First-principles data

compound & case & method & remark & shortest adsorbate–surface O–Hf distance [Å] & shortest adsorbate–surface C–O distance [Å] & largest Δr(C–O) upon adsorption [Å] & largest Δr(C–H) upon adsorption [Å] & largest C-C bond length change upon adsorption [Å] \\
\hline
butanal adsorbed on amorphous HfO2 with 6.7 OH per nm² & coverage 0.84 per nm², intact & r2SCAN+rVV10 & one small patch, and a learned potential made the glass; a bond of the surface opens & 2.16 & 1.45 & 0.187 & -0.016 & 0.015 \\